Computed values

DFT-HSE06 run on 8H-SiC [P63mc], Fe substituting for Si (site 1 of 4), 12.5% Fe finished: lattice constant a = 3.067 Å, lattice constant c = 20.12 Å, mean distance from the doped site to its 4 nearest neighbours = 1.887 Å, change in volume per atom = -0.222 %
DFT-r2SCAN run on Ta2W5MoN8 [P1], Cl substituting for N (site 8 of 8), 1 in 16 finished: lattice constant a = 2.919 Å, lattice constant b = 6.546 Å, lattice constant c = 9.778 Å, mean distance from the doped site to its 6 nearest neighbours = 2.432 Å, change in volume per atom = 4.848 %